First-principles data

Formula & Symmetry & System & Functional & Remark & Result \\
\hline
the reaction Rh(C2H4)(Cp)* → Rh(Cp)* + C2H4* on Si-terminated MnP-type RhSi(011) (axes b < a < c) & - & - & rev-vdW-DF2 & - & length of the breaking Rh-C bond in the transition state 2.85 angstrom; ν_imag of the transition state (magnitude, slab frozen) 124 cm-1; Q_ads^TS (Bader, net) -0.06 e; zero-point vibrational energy correction to the forward reaction barrier -0.06 eV \\
gaseous NbF3 & - & - & ωB97M-V//PBE0-D3(BJ) & a ground state's spin is unsure & E(BS singlet) − E(triplet) 6.4 kJ/mol \\
a-SiO2 (free OH areal density 1.4 nm⁻²) & - & one impact of a neutral 15 eV Ar atom, incident along the normal, aimed at a point 0.1 Å from the highest Si atom, on a line that passes 1.28 Å from O at the top and 1.96 Å from H 0.1 Å above the top, slab at 0 K, depths below the host's highest atom, negative above it & r2SCAN molecular dynamics & one trajectory, not a mean; a learned potential made the glass & Ek(projectile) at t = 64.3 fs 2.26 eV; Ek(projectile) at t = 82.3 fs 2.56 eV; Ek(projectile) at t = 100.3 fs 2.56 eV; Ek(projectile) at t = 118.3 fs 2.56 eV \\
Nb & Im-3m & (6 5 -1) surface, unreconstructed, vicinal to (110) & RPBE on rescaled PBEsol geometries & not checked against measurements & surface energy γ 2.04 J/m^2 \\
amorphous In-Zn oxide (In:Zn = 1:2) & - & In atom (neighbours O at 2.08, 2.12, 2.14, 2.17 and 2.18 Å; nearest metal Zn at 3.05 Å; 5.16 Å from the defect) at an O vacancy (charge +1; the missing O was bonded to 3 Zn; nearest metals Zn at 1.7 Å, Zn at 1.8 Å, Zn at 2.1 Å, Zn at 2.9 Å and Zn at 3.2 Å) & HSE06 on r2SCAN geometries & not checked against measurements; a learned potential made the glass; it may ionize in a larger cell; this method's Ga and In couplings were 30 to 70% too small in two measured radicals; the isotropic part lacks core polarization; this form is never the stable one in HSE06 & isotropic hyperfine parameter a for In-115 92.0 MHz; ¹¹⁵In hyperfine interaction along the principal axis of weakest coupling 88.0 MHz; ¹¹⁵In hyperfine interaction along the principal axis of second-strongest coupling 88.0 MHz; principal ¹¹⁵In hyperfine coupling constant of greatest magnitude 100 MHz \\
amorphous HfO2 with 6.7 OH per 100 Å² of surface & - & bis(cyclopentadienyl)dimethylhafnium adsorbed on a full inhibitor layer of (dimethylamino)trimethylsilane (bound by SiMe3(NMe2) + H* → SiC3H9* + C2H7N; 2.5 per nm²), less one molecule per cell,, 1.19 nm² cell & transition-state theory on rev-vdW-DF2//r2SCAN+rVV10 & not checked against measurements; one patch of a glass that a learned potential made; with estimated vibrations & Arrhenius parameter Ea of molecular desorption at 250 °C 0.76 eV; log10 of the molecular desorption rate constant in s⁻¹ at 150 °C 8.8; log10 of the molecular desorption rate constant in s⁻¹ at 250 °C 10.5; log10 of the molecular desorption rate constant in s⁻¹ at 350 °C 11.7 \\
scission of surface-bound CHCC(O)CHCCC into surface-bound CHCC(O)CHC and C2 on Ir(211) & - & - & harmonic transition-state theory on r2SCAN+rVV10//rev-vdW-DF2 & the same calculation in rev-vdW-DF2 missed its lab check on barriers & log10 of the forward rate coefficient in s⁻¹ at 200 °C 2.7; log10 of the forward rate coefficient in s⁻¹ at 300 °C 4.6; log10 of the forward rate coefficient in s⁻¹ at 400 °C 5.9; log₁₀(k_−1/s⁻¹), reverse step, per site with θ = 1 for each reacting adsorbate, T = 300 °C -3.5 \\
H2* → 2 H* on Cp-precovered Mo(110) (1.7 Cp/nm²) & - & 1.75 nm² cell & r2SCAN+rVV10//rev-vdW-DF2 & the same calculation in rev-vdW-DF2 missed its lab check on clean surfaces' barriers & activation energy from the adsorbed reactant 0.09 eV; Ea,rev (from separately adsorbed products) 1.18 eV; Ea,app (from the gas-phase reactant) -0.40 eV \\
Cl-substituted a-InGaZnO4 (initially bare, 7.7 O nm⁻² replaced, 2 Cl for each) & - & removal of one surface atom as InCl3(g), 1.16 nm² cell & HSE06//r2SCAN+rVV10 & not checked against measurements; a rebuilt layer, which a real surface needn't reach; an upper bound; one patch of a glass that a learned potential made & lowest removal energy found among the sites, with any ligands supplied by the surface 0.77 eV \\
Si0.5Ge0.5(100)-(2×1):Cl (1 Cl per dimer atom) & - & reaction BCl3 → BCl2* + Cl* (with further changes of bonds, opening one of the surface's Si-Ge bonds), 1.22 nm² cell, gas at 10 Pa & transition-state theory on ωB97M-V//r2SCAN+rVV10 & r2SCAN+rVV10 missed its lab check on sticking probabilities; one random arrangement of the alloy & Arrhenius activation energy Ea with the adsorbed state as initial state, T = 250 °C 1.79 eV; common logarithm of the forward reaction rate coefficient (per second, from the adsorbed state) at 250 °C -5.7; log10(r_fwd / s⁻¹) per site at 250 °C, reverse reaction neglected -14.9 \\
Cu2Sc & I4/mmm & r2SCAN structure & r2SCAN meta-GGA & - & resistivity–mean free path product for transport along a, constant-λ approximation 13.2 ×10⁻¹⁶ Ω m²; product of bulk resistivity and electron mean free path for current along c, with constant mean free path 15.9 ×10⁻¹⁶ Ω m²; constant-mean-free-path ρλ (harmonic mean over the three principal axes) 14.0 ×10⁻¹⁶ Ω m² \\
NH3/wz-ZnO(10-10), hydroxylated (terminal OH: 3.0 nm⁻², bridging OH: 3.0 nm⁻², H2O: 3.0 nm⁻²) & - & coverage 0.75 per nm², intact & r2SCAN+rVV10 & not checked against measurements & binding energy to the surface (negative if bound) -0.57 eV \\
slab of Ge(110) whose top-layer atoms are each capped with one H & - & etch step (*Ge)(*GeH)2GeF + HF(g) + H2O(g) → (*Ge)(*GeH)GeF2 + *GeH2 + H2O(g) (HF breaking the Ge-Ge chain bond, with H2O as the proton's relay), 1.36 nm² cell & HSE06-D3(BJ)//r2SCAN+rVV10 & not checked against measurements & E_coads (both molecules before reaction, negative when bound) -0.89 eV; overall reaction energy (isolated reactants to isolated products) 0.59 eV; reaction energy from separated reactants to adsorbed products 0.30 eV; E_des of the gaseous product 0.29 eV \\
gas-phase dissociative ionization e⁻ + Ta(NtBu)F2 → TaF2⁺ + NtBu + 2 e⁻ & - & - & r2SCAN-D4//ωB97X-D3(BJ) & not checked against measurements & thermodynamic threshold (T = 0 K) 13.90 eV \\
Ni & Fm-3m & N interstitial, ferromagnetic, under 1 bar of N2, if no compound forms & PBEsol on rescaled RPBE geometries & the same calculation in RPBE missed its lab check on heats of solution & common logarithm of the equilibrium N-to-host atom ratio in solid solution at 100 °C -10.4; common logarithm of the equilibrium N-to-host atom ratio in solid solution at 400 °C -7.8; common logarithm of the equilibrium N-to-host atom ratio in solid solution at 800 °C -6.5 \\
bare TiN(100) & - & surface Ti atom (bonded to 5 N, and to Cl of the adsorbate; 0.1 Å below the adsorbate-free surface's top heavy atom; one of 5 alike) beside intact adsorbed Si2Cl6, coverage 0.86 per nm² & r2SCAN on r2SCAN+rVV10 geometries & partly dissociated, with a bond stretched by over 18% & ground-state q_Bader(Ti) 1.87 e; Bader atomic charge q(Ti) in the core-hole final state, hole charge counted 1.50 e \\
the gas-phase ligand exchange WF6 + SiH(CH3)3 → WHF5 + SiF(CH3)3 & - & - & r2SCAN-D4//ωB97X-D3(BJ) & not checked against measurements & reaction enthalpy ΔHr (298 K) 29.7 kJ/mol \\
Ru(EtCp)(dmpd) adsorbed on Ru(0001) precovered with 0.6 dmpd per nm² & - & 1.59 nm² cell, dmpd: 2,4-dimethylpentadienyl & rev-vdW-DF2 & - & max. Ru-C bond length (adsorbate) 2.23 angstrom; largest C-C bond length inside the adsorbate 1.53 angstrom \\
H_i defect in amorphous In-Ga-Zn oxide, cation ratio In:Ga:Zn = 10:1:1 & - & mean over sites, Fermi level at the conduction band minimum, against ½H2 & HISS & a learned potential made the glass; not checked against measurements; some of its traps are shallow in r2SCAN, and may ionise in a larger cell & defect formation energy E^f[X^q] for q = -1 0.69 eV \\
the reaction cyclo[CH(CH2CH3)CH2CH2CH2CH2]* → cyclo[C(CH2CH3)CH2CH2CH2CH2]* + H* on Al/Co-terminated CoAl(110) & - & - & RPBE//rev-vdW-DF2 & - & Ea,app (from the gas-phase reactant) 1.77 eV \\
polar orthorhombic (Pca21) Hf0.5Zr0.5O2 with Ba on 3.12% of the cation sites and compensating vacancies on 1.56% of the O sites & - & (001) film at +1% biaxial strain, one quasi-random Zr16Hf15BaO63 cell, single domain, axis 1 the long one and 3 along the polarization as counted from fluorite & r2SCAN meta-GGA & not checked against measurements & C11 283 GPa; C22 353 GPa; C33 354 GPa; C23 110 GPa; C13 79 GPa; C12 94 GPa \\
ZrO2 & P42/nmc & Ni on Zr's site, with the pure elements as reservoirs & HSE06 hybrid DFT & a hybrid suits this metal reservoir poorly; not checked against measurements & formation energy (charge -3, Fermi level at VBM) 18.65 eV; formation energy (charge -4, Fermi level at VBM) 24.02 eV \\
amorphous In-Ga-Zn-O (In:Ga:Zn = 1:3:2) & - & In atom (bonded to 5 O and 1 H; to 5 O without the defect; 1.82 Å from the defect) at an O vacancy holding one H (charge -1; as H on metal; the missing O was bonded to 1 In and 2 Ga; nearest metals Ga at 1.5 Å, Ga at 1.7 Å, In at 2.7 Å, Zn at 3.1 Å and In at 3.5 Å) & r2SCAN meta-GGA & such values missed their lab check, which had only other elements; a learned potential made the glass; metals trap two of the electrons, and in HSE06 such forms are almost never as stable as charge +1 & ¹¹⁵In NMR quadrupolar coupling parameter C_Q -184 MHz; electric field gradient asymmetry parameter 0.26 \\
diamond cubic Si & Fd-3m & Al on Si's site next to N on Si's site, in its lowest form at each charge & r2SCAN meta-GGA & - & relaxation volume (charge state -1, electron reservoir at the VBM) -14.3 Å^3; relaxation volume for q = -1, EF at the CBM -11.4 Å^3; (dE_f/dε_∥)_min over orientations, (001) biaxial strain, tension positive, q = -1, EF = E_VBM 92 meV/%; max. slope of formation energy vs. (001) biaxial tensile strain across orientational variants of the defect, q = -1, EF = VBM 143 meV/%; lowest slope of formation energy vs. tensile strain among defect orientations, uniaxial stress along [110], charge -1, Fermi level at the valence band maximum -12 meV/%; formation energy change per unit tensile strain under [110] uniaxial stress, highest value over orientations, q = -1, EF at the valence band maximum 114 meV/% \\